{"compound": "α-cristobalite SiO2(101) with 4.9 Cl per nm²", "system": "reaction Cl* + RuO4 → RuO4Cl* (bound by one of its O in the place of that Cl), 1.63 nm² cell", "method": "optB88-vdW//r2SCAN+rVV10", "remark": "r2SCAN+rVV10 missed its lab check on barriers", "activation barrier from the adsorbed state [eV]": 1.34, "energy of the transition state with respect to the separated reactants [eV]": 0.91}
{"compound": "clean tungsten (110) surface", "system": "reaction [C2H3O2]* + Hf(MeCp)2Me2 → Me* + [C2H3O2]Hf(MeCp)2Me* (Hf(MeCp)2Me2 = dimethylbis(methylcyclopentadienyl)hafnium) at a full inhibitor layer of acetic acid (bound by AcOH → C2H3O2* + ½ H2; 7.4 per nm²), supercell area of 1.48 nm²", "method": "rev-vdW-DF2//r2SCAN+rVV10", "remark": "not checked against measurements; from a constrained structure, not a true saddle; its electronic state is in doubt", "activation barrier from the adsorbed state [eV]": 7.25}
{"compound": "Ru(0001) with a (2×2) overlayer of 0.25 ML O in hcp hollow sites", "system": "reaction Hf(MeCp)2Me(OMe) → Hf(MeCp)2Me* + OMe* (Hf(MeCp)2Me(OMe) = methoxo(methyl)bis(methylcyclopentadienyl)hafnium), supercell area of 1.01 nm²", "method": "optB88-vdW//r2SCAN+rVV10", "remark": "r2SCAN+rVV10 missed its lab check on barriers; a lower path may exist; crowded by its periodic images", "activation barrier from the adsorbed state [eV]": 0.62, "energy of the transition state with respect to the separated reactants [eV]": -0.90}
{"compound": "β-Si3N4(0001) surface terminated with 6.0 Si-H and 6.0 NH groups per nm²", "system": "reaction Ru(tmm)(CO)3 → Ru(tmm)(CO)2* + CO (Ru(tmm)(CO)3 = tricarbonyl(trimethylenemethane)ruthenium), supercell area of 1.50 nm²", "method": "optB88-vdW//r2SCAN+rVV10", "remark": "r2SCAN+rVV10 missed its lab check on barriers; from a constrained structure, not a true saddle", "activation barrier from the adsorbed state [eV]": 1.55, "energy of the transition state with respect to the separated reactants [eV]": 0.90}
{"compound": "Si(110) covered by a monolayer of hydrogen (one atom bound to each uppermost Si)", "system": "reaction Si-H* + MoOCl4 → Si-Cl* + MoHOCl3, supercell area of 1.25 nm²", "method": "rev-vdW-DF2//r2SCAN+rVV10", "remark": "r2SCAN+rVV10 missed its lab check on barriers; an electron probably moves on adsorption; the path was followed in a higher electronic state", "activation barrier from the adsorbed state [eV]": 1.30}
{"compound": "OH-terminated a-MoO3 (4.1 OH/nm²) as a model for molybdenum native oxide", "system": "reaction O-H* + Hf(MeCp)2Me2 → O-Hf(MeCp)Me2* + MeCpH (Hf(MeCp)2Me2 = dimethylbis(methylcyclopentadienyl)hafnium), supercell area of 1.46 nm²", "method": "r2SCAN+rVV10", "remark": "this method missed its lab check on barriers; from a constrained structure, not a true saddle; one patch of a glass that a learned potential made", "activation barrier from the adsorbed state [eV]": 0.94, "energy of the transition state with respect to the separated reactants [eV]": -0.06}
{"compound": "bare (100) face of TiN", "system": "reaction [C3H7O]* + Ru(tmm)(CO)3 → [C3H7O]Ru(tmm)(CO)2* + CO (Ru(tmm)(CO)3 = tricarbonyl(trimethylenemethane)ruthenium) at a full inhibitor layer of isopropanol (bound by iPrOH → C3H7O* + ½ H2; 5.0 per nm²), less one molecule per cell,, supercell area of 1.78 nm²", "method": "r2SCAN+rVV10", "remark": "not checked against measurements; from a constrained structure, not a true saddle; its electronic state is in doubt; other bonds change too", "activation barrier from the adsorbed state [eV]": 3.54}
{"compound": "amorphous HfO2 with no terminating surface groups", "system": "reaction Mo(CO)6 → Mo(CO)5* + CO, supercell area of 1.19 nm²", "method": "optB88-vdW//r2SCAN+rVV10", "remark": "r2SCAN+rVV10 missed its lab check on barriers; one patch of a glass that a learned potential made", "activation barrier from the adsorbed state [eV]": 0.91, "energy of the transition state with respect to the separated reactants [eV]": -0.17}